First-principles data

Within BEEF-vdW on rev-vdW-DF2 geometries, an ordered monolayer of the thiol C7H8S (R-SH → RS* + H*, R = benzyl, H* on a surface anion) on bare rutile TiO2(110) (remark: this kind of calculation missed its lab check; sensitive to the slab's thickness; at one density or more, not every molecule is bonded to the surface; at one density or more, protons moved, so the layer isn't quite the equation's product) is found to have a most stable coverage by energy per molecule (among 2.61, 3.49 and 5.23) of 3.49 molecules/nm².
Within optB88-vdW on rev-vdW-DF2 geometries, an ordered monolayer of the thiol C10H5F17S (R-SH → RS* + H*, R = 1H,1H,2H,2H-perfluorodecyl, H* on a surface anion) on bare α-Al2O3(1-102) (remark: this kind of calculation missed its lab check) is found to have a most stable coverage by energy per molecule (among 2.05, 2.74 and 3.08) of 2.05 molecules/nm².
An ordered monolayer of the carboxylic acid C12H25NO2 (R-COOH → RCOO* + H*, R = 11-aminoundecyl, H* on a surface anion) on bare GaN(10-10) was studied in BEEF-vdW on rev-vdW-DF2 geometries (remark: this kind of calculation missed its lab check), where its most stable coverage by energy per molecule (among 2.43, 3.04 and 4.06) equals 3.04 molecules/nm².
An ordered monolayer of the alkyne C12H5F17 (R-C≡CH → RCC* + ½ H2, R = 1H,1H,2H,2H-perfluorodecyl) on bare Al(111) was studied in r²SCAN+rVV10 on rev-vdW-DF2 geometries (remark: this kind of calculation missed its lab check), where its most stable coverage by energy per molecule (among 2.42, 2.9 and 3.63) equals 2.42 molecules/nm².